Simulation summary

## 4H-silicon carbide, defect pair of a C antisite on the Si site and a Si antisite on the C site, polytype: 4H, defect charge: +1, total spin: 1/2, C site: hexagonal, Si site: quasi-cubic, approx. defect point group: Cs
r2SCAN on HSE06 geometries results
net spin on all the C atoms: 0.52 electrons
net spin on all the Si atoms: 0.48 electrons

## diamond (carbon), defect pair of substitutional S and a H interstitial defect, 0 charge state, S = 1/2, symmetry close to Cs
DD-PBE0 on HSE06 geometries results
net spin on all the C atoms: 0.68 electrons
net spin on all the H atoms: 0.02 electrons
net spin on all the S atoms: 0.31 electrons

## monoclinic zirconium dioxide [No. 14], defect pair of C substituting for O and Ti substituting for Zr, net charge -1, electron spin 1/2, host O site with 4 bonds to Zr averaging 2.21 Å, symmetry close to C1
r2SCAN on HSE06 geometries results
remark: this charge is never the stable one
net spin on all the C atoms: 0.69 electrons
net spin on all the O atoms: 0.21 electrons
net spin on all the Ti atoms: -0.02 electrons
net spin on all the Zr atoms: 0.12 electrons

## HfZrO4 [Pc], C on O's site next to Ti on Hf's site, polar orthorhombic phase, Hf and Zr in alternate (001) planes, charge -1, spin 1/2, on the O site with 2 Hf and 1 Zr at a mean 2.11 Å, about C1 symmetry
PBEsol on HSE06 geometries results
remark: this charge is never the stable one
net spin on all the C atoms: 0.60 electrons
net spin on all the Hf atoms: 0.01 electrons
net spin on all the O atoms: 0.24 electrons
net spin on all the Ti atoms: 0.12 electrons
net spin on all the Zr atoms: 0.03 electrons